Simulation summary

According to r2SCAN+rVV10, an m-ZrO2 (-101) slab in vacuum (P21/c, 8 cation layers) (4 H2O adsorbed on each surface per 35 Å² cell) (remark: not checked against measurements) has a mean interplanar spacing of cation planes 1 and 2 over both film surfaces, indexed from each surface inwards of 1.906 Å, a mean interplanar spacing of cation planes 2 and 3 over both film surfaces, indexed from each surface inwards of 2.010 Å, a mean interplanar spacing of cation planes 3 and 4 over both film surfaces, indexed from each surface inwards of 1.989 Å and a mean interplanar spacing of cation planes 4 and 5 over both film surfaces, indexed from each surface inwards of 1.979 Å.

According to r2SCAN ΔSCF on HSE06 geometries, a Si atom (bonded to 2 O at 1.63 to 1.64 Å and 2 Si at 2.32 to 2.37 Å; 4.1 Å from the defect's centre; 0.6 Å into the Si from the Si/SiO2 interface at the channel's upper face) at interstitial H (charge -1; 2.2 Å into the amorphous SiO2 from the Si/SiO2 interface at the channel's upper face) in a stack of HfO2/SiO2/(001) Si heterostructure (remark: atoms' shifts narrowly missed their lab check; one small model of the interface; includes a wider rearrangement of the stack; the frozen core made Si's shifts 12% too large in test molecules) has a Si 2p chemical shift relative to the same atom in the absence of the defect of 0.01 eV.

At the HSE06 ΔSCF level, an O atom (bonded to 3 Si at 1.77 to 1.91 Å; 1.8 Å from the defect's centre; 3.1 Å into the amorphous SiO2 from the interface) at a Si dangling bond (backed by three O) (charge +1; 3.2 Å into the amorphous SiO2 from the interface) in a stack of SiO2 film on the Si(110) substrate in model 2 (remark: atoms' shifts narrowly missed their lab check; one small model of the interface) shows an O 1s chemical shift relative to the same atom in the absence of the defect of 2.44 eV.

At the r2SCAN-D4//ωB97X-D3(BJ) level, gaseous SiH(CF3) (name: hydrido(trifluoromethyl)silicon) (remark: not checked against measurements) shows a vertical IE of 9.75 eV, an adiabatic ionisation energy of 9.25 eV, a vertical EA of 1.86 eV and a VDE of the anion of 2.08 eV.

At the DFT (r2SCAN) level, beryllium-doped tetragonal ZrO2 (space group P42/nmc) with Be on 3.12% of its cation sites and compensating vacancies on 1.56% of its O sites (Zr31BeO63 SQS supercell, one configuration, matched to the polar phase's (001) plane at 0% biaxial strain, own lowest-energy orientation) (remark: not checked against measurements; the tetragonal cell is distorted, and is tetragonal only on average) shows a smallest pseudocubic lattice constant of 5.089 Å, a length of the middle pseudocubic axis of 5.098 Å and a longest cell edge in the pseudocubic setting of 5.286 Å.

At the G0W0@r2SCAN + r2SCAN relaxation energies level, Mo(Ga) in 3C-GaP (remark: less sure for a partly filled d or f shell; not converged with the cell's size; not checked against measurements) shows a (-1/0) level relative to the valence band maximum of 1.56 eV.

At the CCSD(T)//ωB97X-D3(BJ) level, electron-attachment-induced NH2 loss from gas-phase TiCl(NH2)2 giving TiCl(NH2)⁻ (remark: not checked against measurements; spin-contaminated) shows a thermodynamic threshold energy at 0 K of 3.26 eV.

At the LAK ΔSCF on r2SCAN geometries level, an O atom (bonded to 1 Si at 1.60 Å and 1 Ti at 1.88 Å with an angle of 142°; 1.9 Å into the amorphous SiO2 from the electrode's outer plane) in a stack of metal-insulator-metal stack (amorphous SiO2, TiN(001) electrodes, O excess of 1.7 atoms/nm²) (remark: atoms' shifts narrowly missed their lab check; one small model of the interface; the shift's zero is unsure by a few tenths of an eV) shows a core-level shift (CLS) of O 1s from its mean binding energy in amorphous SiO2 between 3 and 5.5 Å from the metal of -2.25 eV.

At the ωB97X-D3(BJ) level, gaseous Ru(CO)(NH3)⁺ (quartet, cation of: ammine(carbonyl)ruthenium) (remark: a ground state's spin is unsure) shows a ZPE correction of 1.284 eV, a lowest normal-mode frequency (harmonic) of 106 cm-1 and a largest harmonic wavenumber of 3564 cm-1.

At the ωB97X-D3(BJ) level, gaseous ZrCl2 (name: zirconium dichloride) shows a ZPE correction of 0.051 eV.

According to DFT-PBEsol, an B atom in an interstitial site at the Σ5 (310) symmetric tilt grain boundary with tilt axis [001] in fluorite CoSi2 (1 solute atom per 0.89 nm²) (remark: not checked against measurements; the fracture surfaces are metastable) has a solute-induced change in the work of separation per solute atom in the Rice-Wang model, solute staying where cleavage leaves it (negative = embrittling) of 0.00 eV.

According to HSE06 on r2SCAN geometries, an O atom (bonded to 1 In, 2 Ga and 1 Zn; 2.98 Å from the defect) at interstitial H (charge -1; as a hydroxyl; nearest metals Zn at 2.3 Å, Zn at 2.4 Å, Ga at 2.5 Å, In at 2.7 Å and In at 3.0 Å) in amorphous In-Ga-Zn oxide (In:Ga:Zn = 1:2:1) (remark: such values missed their lab check; a learned potential made the glass; metals trap two of the electrons, and in HSE06 such forms are almost never as stable as charge +1) has an electric quadrupole coupling constant C_Q of the O-17 nucleus of 3.93 MHz.

According to DD-RSH-CAM, In(Hf) in monoclinic HfO2 (space group No. 14) (remark: a charge may not be stable; this method missed its lab check) has a (-3/-1) level relative to the valence band maximum of 6.70 eV and a (-3/-1) level's depth below the conduction band minimum of 0.09 eV.

According to optB88-vdW//rev-vdW-DF2, atomic Si adsorbed on Si-terminated C54-TiSi2(111) precovered with 8.8 Si per nm² (cell cross-section 1.36 nm^2) (remark: the same calculation in rev-vdW-DF2 missed its lab check on clean surfaces; the surface itself rearranges) has a change in E_ads with respect to the pristine surface (positive = less strongly bound) of 0.43 eV.

At the RPBE//rev-vdW-DF2 level, an adlayer of atomic H on Ru(0001) (1.02 nm² cell) shows a mean formation energy per adsorbate at 15.7 per nm², against H2(g) of -0.40 eV, a mean formation energy per adsorbate at 17.7 per nm², against H2(g) of -0.32 eV, a mean formation energy per adsorbate at 21.6 per nm², against H2(g) of -0.20 eV and a mean formation energy per adsorbate at 23.6 per nm², against H2(g) of -0.15 eV.

According to transition-state theory on rev-vdW-DF2//r2SCAN+rVV10, the reaction N-H* + Ru(EtCp)(NC4H4) → N-Ru(EtCp)* + pyrrole (Ru(EtCp)(NC4H4) = (ethylcyclopentadienyl)(pyrrolyl)ruthenium) on amorphous Si3N4 with 4.3×10¹⁴ cm⁻² NH2 and 4.3×10¹⁴ cm⁻² NH (in-plane cell area 1.16 nm², pressure of the gas 10 Pa) (remark: this method missed its lab check on sticking probabilities; its edge-sharing tetrahedra may be unusually reactive; one patch of a glass that a learned potential made; the slab has a lower form) has a k_B T² d ln k/dT for the reaction from the adsorbed state at 250 °C of 1.07 eV, a log10 of the forward rate constant from the adsorbed state (s⁻¹) at 250 °C of 1.9 and a base-10 logarithm of the reactive sticking coefficient, 250 °C of -13.9.